Calculated properties

We ran GGA-PBEsol on LiHg2TlTe4 [I-42m] and found that its C44 is 14.47 GPa, its Poisson's ratio (Voigt–Reuss–Hill average) is 0.344, its longitudinal sound speed in the polycrystalline material is 2.576 km s⁻¹, its transverse acoustic velocity v_T in polycrystalline form is 1.255 km s⁻¹ and its Debye temperature from elastic wave velocities is 129.7 K. We ran GFN1-xTB (tight binding) on Ga3Al2P4Sb [Imm2] (remark: without LO-TO splitting) and found that its highest Γ-point phonon frequency is 404 cm^-1. We ran GGA-PBEsol on Ag2CoSnS4 [I-4] and found that its Voigt–Reuss–Hill shear modulus is 18.61 GPa, its E_Hill is 51.24 GPa, its highest zone-center phonon frequency of the computed cell is 337.2 cm^-1, its maximum atom-resolved spin moment is 1.900 Bohr magnetons, its Poisson's ratio (Voigt–Reuss–Hill average) is 0.377 and its longitudinal sound speed in the polycrystalline material is 4.317 km s⁻¹. When RuPt6Ni [P4/mmm] (cell parameters taken from RuIr6Ni) is calculated with r²SCAN (remark: doubtful), the maximum atom-resolved spin moment is 1.067 Bohr magnetons. Experimentally, Li2ZnGeSe4 (monoclinic, Pc) has a band gap of 1.86 eV. We ran evGW0@r²SCAN on Li2ZnGeSe4 [Pmn21] and found that its calculated direct gap E_g,dir is 3.086 eV. When Ti5TaRu6 [Cmmm] (biaxially strained by -3% in the (100) plane, cell otherwise fixed) is calculated with vdW-DF2, the density of states within about 0.4 eV of the Fermi energy is 0.500 states/eV per atom. When NbIr2Rh [Cmcm] is calculated with GGA-PBEsol, the formation enthalpy is -0.61 eV per atom. We ran r²SCAN on NiAl2Se4 [C2/m] (on the lattice of NiCo2Se4) and found that its average distance from each atom to its closest neighbor is 2.392 Å and its average distance from the Al site to its 7 nearest neighbors is 2.514 Å. When Nb2Mo5 [I4/mmm] (+1.6% uniaxial strain along [110]) is calculated with r²SCAN, the density of states within about 0.2 eV of the Fermi energy is 0.507 states/eV per atom, the strain energy E_s is 2.946 meV/atom and the uniaxial stress σ (positive in tension) is 3.632 GPa. When HfTaVN3 [P3m1] (cell parameters taken from HfTaNbN3) is calculated with WC, the density of states within about 0.2 eV of the Fermi energy is 0.620 states/eV per atom. When Co2Cu3In5 [P3m1] is calculated with GGA-PBEsol (remark: doubtful), the total magnetic moment per atom is 0.13 μB/atom. We ran HSE on Fe3Co3Ni [I4mm] (remark: doubtful: it includes the strain energy of another functional's geometry) and found that its formation enthalpy is -0.10 eV per atom.